Simulation summary

## CH3OH(ads) → CH2OH(ads) + H(ads) on Mo(110) at a F precoverage of 10.7 nm⁻², supercell area of 1.12 nm²
r²SCAN+rVV10//rev-vdW-DF2 results
remark: the same calculation in rev-vdW-DF2 missed its lab check on clean surfaces' barriers; the layer rearranges into a higher form than its reference, and a lower one may exist; the layer has a lower arrangement that the search missed; the barrier may be too high, as the path starts above the reactants' lowest state; counts from the reactant's rearranged layer; the top may be too high, as its layer is in a higher form than the reactant's
Ea,rev (from separately adsorbed products): 0.99 eV

## the reaction Ru(acac)2(CO)2* → Ru(CH3C(O)CHC(CH2)O)(acac)(CO)2* + H* on Ru(0001) precovered with 15.7 Si per nm², 1.59 nm² cell, acac: acetylacetonate
rev-vdW-DF2 results
remark: this method missed its lab check on clean surfaces' barriers; an adsorbed state may be short-lived; the search may have missed a lower arrangement of the layer; the barrier may be too low, as DFT didn't follow the whole path
Ea,rev (from separately adsorbed products): 2.91 eV